DFT results

Within revPBE, AuPSSe (R3m) (at p = 3 GPa) is found to have a V/N of 22 Å3/atom.